Computed values

When a W atom (bonded to 5 Se at 2.49 to 2.54 Å and 1 W at 3.09 Å; 2.5 Å from the defect's centre; 3.1 Å into the monolayer WSe2 from the interface) at a Se vacancy (charge -1; spin moment 1 μB; 1.6 Å into the monolayer WSe2 from the interface) in a stack of HfO₂ (amorphous) on WSe₂ (monolayer) is calculated with PBEsol ΔSCF on HSE06+D3(BJ) geometries (remark: atoms' shifts narrowly missed their lab check; one small model of the interface), the initial-state part of the W 4f shift (relative to the mean line inside the monolayer WSe2 without the defect) is -0.53 eV and the final-state (screening) part of the W 4f shift (relative to the mean line inside the monolayer WSe2 without the defect) is -0.05 eV.